{"formula": "Ba5Te4Se", "sg": "Immm, No. 71", "xc": "r²SCAN + spin-orbit coupling", "energy separation of the spin-split valence bands [meV]": 0.00, "valence-band spin-splitting coefficient α [eV Å]": 0.00, "conduction-band spin splitting [meV]": 0.00, "spin-splitting parameter α of the conduction band [eV Å]": 0.00}